Calculated properties

Q: What does PBEsol give for Si: silicon with 2 C and 2 O added, structure 16d729?
A: The energy relative to the starting structure is -2.57 eV.